Calculated properties

| compound | space group | case | method | remark | result |
|---|---|---|---|---|---|
| triclinic ordered In0.375Ga0.625P0.25As0.75 | P1, #1 | neutral missing P atom (site 2 of 2), periodic cell with 32 atoms | DFT-HSE06 | - | calculated E_gap (HOMO-LUMO) 0.000 eV |
| rhombohedral Ca4LaY3Te8 | R-3m, #166 | S substitutional on Te (next to 3 Ca, 1 La and 2 Y), substitution level 1/16 | DFT-r2SCAN | - | unit-cell parameter a 8.803 Å; cell parameter along the c axis 21.92 Å; average of the 6 shortest interatomic distances from the doping site 2.918 Å; relative variation of the volume per atom -1.808 % |
| cubic LaYIrZn | F-43m, #216 | Ba substitutional on La, substitution level 1/8 | DFT-r2SCAN | doubtful | substitutional energy 1.5 eV |
| trigonal YNiSn | P31m, #157 | Al substitutional on Sn, substitution level 1/9 | DFT-r2SCAN | - | substitutional energy 0.3 eV |
| orthorhombic KAuSe | Cmcm, #63 | (010)-oriented surface, 16.3-Å-thick slab | HSEsol | - | electron affinity χ 2.3 eV |
| Sb2SeTe2 | P2/m | - | HSE06+D3 | - | mean interlayer distance 10.13 Å |
| tetragonal ordered In0.2Al0.8P0.4As0.6 | I-4m2, #119 | neutral Al-on-As antisite defect (next to 4 Al), periodic cell with 30 atoms | DFT-HSE06 | doubtful: a hybrid seldom loses a moment, so this one has probably kept a false state from its start | calculated widest band gap in the vicinity of the Fermi level 1.013 eV; calculated E_gap (HOMO-LUMO) 0.000 eV; total spin moment per cell 0.000 μ_B; largest local magnetic moment (spin contribution) 0.000 μ_B |
| Cu4Ni2SiGeO10 | Cm | - | M06-SX | - | net spin moment 0.4 μB/atom |
| CsNa5Bi2 | P3m1 | (11-20) surface, 10.9 Å film | N12-SX | - | calculated minimum vertical band gap 0.460 eV |
| tetragonal Au3CuIn2 | P4mm, #99 | Pb substitutional on In (next to 6 Au and 4 Cu), substitution level 1/8 | DFT-HSE06 | - | DOS within ~0.4 eV of EF 0.284 states/eV per atom |
| triclinic HfZrVTeSe5 | P1, #1 | - | HSE06+D3(BJ) | doubtful: it includes the strain energy of another functional's geometry | formation energy from the elements -1.2 eV/atom |
| rhombohedral PtPd3In4 | R3, #146 | neutral Pd-on-In antisite defect (next to 6 In, 6 Pd and 1 Pt), periodic cell with 32 atoms | DFT-r2SCAN | - | DOS within ~0.4 eV of EF 0.377 states/eV per atom |
| cubic Ca6AlFeO2 | Fm-3m, #225 | - | r²SCAN-L | doubtful | net spin moment 0.1 μB/atom |
| trigonal CoSi4 | P3121, #152 | neutral missing Co atom, silicon-rich, 30 atoms/cell | DFT-HSE06 | doubtful: it includes the strain energy of another functional's geometry | formation energy 3.0 eV |
| tetragonal ordered MgIn0.8Ga0.2 | P4/mmm, #123 | neutral missing Ga atom, 40-atom supercell, referenced to the pure elements | SOGGA | doubtful: it includes the strain energy of another functional's geometry | formation energy 0.9 eV |
| trigonal HfNi3Zn2 | P-3m1, #164 | (10-10)-oriented surface, 10.8-Å-thick slab | optPBE-vdW | - | DOS within ~0.2 eV of EF 0.608 states/eV per atom |
| tetragonal Pt5InGe | P4/mmm, #123 | Ir substitutional on Pt (12-fold site), substitution level 1/20 | MACE-MPA-0 (machine-learned potential) | - | substitutional energy 1.0 eV |
| monoclinic TaAu5 | C2/m, #12 | - | DFT-r2SCAN | - | smallest interatomic separation 2.824 Å |
| Sr3LaRuZnO8 | Amm2 | - | SevenNet-0 (machine-learned potential) | - | formation energy from the elements -2.3 eV/atom |
| tetragonal RhPtNi2 | P4mm, #99 | (110)-oriented surface, 3.8-Å-thick slab | PET-OMat-S (machine-learned potential) | - | γ_surf 2.1 J m-2 |
| trigonal Zr4TiNbN6 | P3m1, #156 | neutral Nb-on-Zr antisite defect (site 4 of 4), periodic cell with 48 atoms | BEEF-vdW | doubtful: the cells may differ in a second way, such as a distortion that only some of them made, so their differences needn't come from the stated change | DOS within ~0.4 eV of EF 0.374 states/eV per atom |
| monoclinic MoSn4S10 | C2/m, #12 | two-dimensional (2D) nanosheet, 2 layers thick | PBEsol+DMFT | - | calculated bandgap 0.0 eV |
| triclinic CuClI | P-1, #2 | (100)-oriented surface, 8.1-Å-thick slab | DFT-r2SCAN | - | E_vac − EF 6.4 eV |
| trigonal Ti2HfCN2 | P-3m1, #164 | O substitutional on N (site 3 of 3), substitution level 1/16 | DFT-r2SCAN | - | unit-cell parameter a 3.101 Å; cell parameter along the c axis 15.10 Å; average of the 6 shortest interatomic distances from the doping site 2.308 Å; relative variation of the volume per atom 0.057 % |